Computed values

At the transition-state theory on optB88-vdW//r²SCAN+rVV10 (no better than guessing on published processes) level, the initial uptake of tricarbonyl(trimethylenemethane)ruthenium after the inhibitor trimethoxy(propyl)silane (100 Pa; a full layer wherever it stays) on hydrogen-terminated silicon (100) (2×1, one hydrogen per dimer atom) compared to amorphous SiO2 with 4.1 OH groups per square nanometer (precursor pressure of 10 Pa) (remark: r2SCAN+rVV10 missed its lab check on sticking probabilities; first steps on ideal surfaces, not a film's selectivity; one patch of a glass that a learned potential made; the reference surface relaxed to a lower form; the slab has a lower form; this approach missed its lab check on selectivity; uptake on H-terminated Si is rough) shows a base-10 logarithm of the ratio of uptake rates on H-passivated Si versus SiO2 at 150 °C of -11.8, a base-10 logarithm of the ratio of uptake rates on H-passivated Si versus SiO2 at 250 °C of 2.2 and a base-10 logarithm of the ratio of uptake rates on H-passivated Si versus SiO2 at 350 °C of 1.9.